Computed values

[PBEsol on rescaled RPBE geometries] nickel (Fm-3m), O–vacancy complex, ferromagnetic phase, 4 Ni in the first shell of O, counting vacancy creation, O2 gas as the oxygen source (remark: not checked against measurements): solution energy without ZPE correction = 0.77 eV, solution energy including RPBE zero-point energy = 0.78 eV